RPBE on rescaled r2SCAN geometries gives one additional Ar atom incorporated in an amorphous Ta<sub>2</sub>N matrix (not ZPE-corrected, mean across cells) (remark: not checked against measurements; the chain of hops may not join up in DFT; leaves out a cell with no converged saddle; for H in metallic glasses such barriers are mostly above the measured ones; a learned potential made the glass) an apparent activation energy of Ar permeation per atom, gas-phase reference of 9.16 eV.

r²SCAN predicts that an extra B atom in amorphous Ti42Si8N50 (in one cell, at the highest saddle of the easiest endless path, with nearby atoms N 1.39, Si 1.90, Si 2.14, Ti 2.15 Å away, without zero-point energy) (remark: not checked against measurements; a cell of the glass isn't fully settled; the settled glass's own saddles weren't calculated, which makes the barrier unsure; for H in metallic glasses such barriers are mostly above the measured ones; a learned potential made the glass) has an activation energy of permeation per atom, relative to α-rhombohedral B of 2.19 eV.